DFT-LDA run on orthorhombic tin monoxide (P212121, no. 19), F substituting for O (site 2 of 2), 1 in 16 finished: calculated max. energy gap near E_F = 0.442 eV, calculated energy separation between the highest filled and lowest empty states = 0.000 eV [experimental value: undoped SnO (P4/nmm): band gap = 0.7 eV (indirect, approximate)]
mTASK run on monoclinic InGaAlSb3 (Pm, no. 6) finished: calculated max. energy gap near E_F = 0.972 eV, calculated energy separation between the highest filled and lowest empty states = 0.972 eV
vdW-DF2 run on orthorhombic KSrBrI2 (Cmcm, no. 63) finished: calculated max. energy gap near E_F = 3.594 eV, calculated energy separation between the highest filled and lowest empty states = 3.594 eV
DSH run on La3YSc2O9 (Cm), F substituting for O (site 3 of 9), 1 in 27 finished: calculated max. energy gap near E_F = 4.974 eV, calculated energy separation between the highest filled and lowest empty states = 0.731 eV, net spin magnetic moment per cell = 1 μ_B, largest local magnetic moment (spin contribution) = 0.053 μ_B